Simulation summary

tetragonal NpPd₂Si₂ (I4/mmm) by r²SCAN (remark: not the ground state) → volume per atom 17.3 Å³ per atom
VNi, slab cut parallel to the (110) plane, t_film ≈ 9 Å, surface ∥ parent {100}_cubic by HSE06 → D(E) averaged from about 0.2 eV below to about 0.2 eV above EF 0.755 states/eV per atom
monoclinic IrGeSe (P2₁) by r²SCAN → E_f -0.46 eV atom⁻¹
SrCaNb2O6 (I-42m), (100) surface, 11.2 Å film by MACE-MPA-0 (machine-learned potential) → E_surf 0.93 J/m²